With HSE06, we obtain for a substitutional Mg impurity at the Hf site adjacent to a substitutional Ti impurity at the Hf site in monoclinic hafnia (charge -1, spin 1/2, about C1 symmetry, nucleus: O with 2 Hf at 2.01 to 2.02 Å and 1 Mg at 2.09 Å, 2.7 Å from the atom with the most spin) (remark: this charge is never the stable one) a principal ¹⁷O hyperfine value (smallest in size) of -0.07 MHz, a principal ¹⁷O hyperfine value (middle in size) of 0.13 MHz, a principal ¹⁷O hyperfine value (largest in size) of -22.7 MHz and a core-polarization part of the isotropic ¹⁷O hyperfine coupling of 6.20 MHz.

With DD-PBE0 on HSE06 geometries, we obtain for a substitutional F impurity at the O site adjacent to a substitutional Zr impurity at the Si site in alpha-quartz silicon dioxide (charge 0, spin 1/2, about C1 symmetry, nucleus: Zr with 3 O at 1.92 to 1.95 Å and 1 F at 2.24 Å, part of the defect and with the most spin) (remark: hardly checked against measurements for such a metal; this charge is never the stable one; the orbital term is left out, and may be large; the isotropic part lacks core polarization) an axial ⁹¹Zr hyperfine coupling b (A∥ = a + 2b) of -14.8 MHz.